First-principles data

interstitial H near the interface of amorphous SiO2 on amorphous InGaZnO4 (model 2), 0.9 Å into the amorphous SiO2 from interface 2, bonded to 1 O at charge +1, bonded to 1 Zn at charge -1
functional: HISS
remark: one site in one model; a metastable level in HSE06; the same calculation in HSE06 missed its lab check
0/-1 trap level above the valence band edge of amorphous InGaZnO4: 2.12 eV

reaction Co(iPr-dad)* → Co* + iPr-dad* on Al/Co-terminated CoAl(110), iPr-dad: 1,4-diisopropyl-1,4-diazabutadiene
functional: harmonic transition-state theory on optB88-vdW//rev-vdW-DF2
remark: the same calculation in rev-vdW-DF2 missed its lab check on barriers; the program warned about an electronic state; DFT didn't follow the whole path
lg(k_fwd/s⁻¹) at 200 °C: 4.0
lg(k_fwd/s⁻¹) at 300 °C: 5.6
lg(k_fwd/s⁻¹) at 400 °C: 6.8
log10 k_b (s⁻¹ per site, unit coverages) at 300 °C: 1.1